{"compound": "In6AlGaSe6S2", "space_group": "P1", "method": "optB88-vdW", "remark": "doubtful: it includes the strain energy of another functional's geometry", "mixing energy relative to In3GaSe3S and In3AlSe3S in the Cm structure [meV per atom]": -0.528}